Simulation summary

- MgHfIrCu [F-43m]: r²SCAN NN Hf–Ir separation 2.75 Å, NN Mg–Cu separation 2.75 Å